Computed values

With BEEF-vdW, we obtain for a (10-10)-oriented surface of Y$_{3}$PtPd$_{2}$Sn$_{3}$ in P-62m (19.3 Å film) (remark: doubtful: it includes the strain energy of another functional's geometry) a surface energy γ of 1.24 J/m^2.
With MACE-MPA-0+D3(BJ) (machine-learned potential), we obtain for a (1 0 0)-oriented surface of ordered CdS$_{0.6}$Se$_{0.2}$Te$_{0.2}$ in Imm2 (8.5 Å film) a surface energy γ of 0.43 J/m^2.
Calculations on the (010) surface of MnP-type WP in Pnma (4.8 Å film) with r²SCAN+SOC (remark: doubtful: it includes the strain energy of another functional's geometry) yield a surface energy γ of 2.06 J/m^2.
With BEEF-vdW, we obtain for the (100) surface of ZrPd2Cu in I4/mmm (7.9 Å film) (remark: doubtful: it includes the strain energy of another functional's geometry) a surface energy γ of 1.82 J/m^2.
With HISS+SOC, we obtain for a (11-20)-oriented surface of Ga$_{3}$B$_{2}$NP$_{4}$ in R3m (6.9 Å film) (remark: doubtful: it includes the strain energy of another functional's geometry) a surface energy γ of 0.81 J/m^2.
With PET-OMat-S+D3(BJ) (machine-learned potential), we obtain for a (11-20)-oriented surface of NaLi$_{2}$LaP$_{2}$ in P-3m1 (10.7 Å film) a surface energy γ of 1.18 J/m^2.
With r2SCAN, we obtain for a (1 0 0)-oriented surface of BeZn$_{3}$Se$_{4}$ in I-42m (8.3 Å film) a surface energy γ of 1.19 J/m^2.
Calculations on a (1 0 0)-oriented surface of LaGaAl$_{3}$ in I4mm (4.3 Å film) with HSE06 (remark: doubtful: it includes the strain energy of another functional's geometry) yield a surface energy γ of 1.04 J/m^2.
Calculations on a (10-10)-oriented surface of Co$_{3}$AuSn$_{2}$ in P-3m1 (11.2 Å film) with HSE06 (remark: doubtful: it includes the strain energy of another functional's geometry) yield a surface energy γ of 0.33 J/m^2.
With WC, we obtain for a (1 0 0)-oriented surface of CaRh$_{2}$Al$_{2}$ in P4/mbm (7.4 Å film) (remark: doubtful: it includes the strain energy of another functional's geometry) a surface energy γ of 2.07 J/m^2.
With PET-OMat-S (machine-learned potential), we obtain for a (0 1 0)-oriented surface of Cu$_{2}$InSe$_{2}$S in Cc (11.7 Å film) a surface energy γ of 0.39 J/m^2.
Calculations on a (11-20)-oriented surface of RaCd$_{2}$P$_{2}$ in P-3m1 (11.0 Å film) with r²SCAN+SOC (remark: doubtful: it includes the strain energy of another functional's geometry) yield a surface energy γ of 0.62 J/m^2.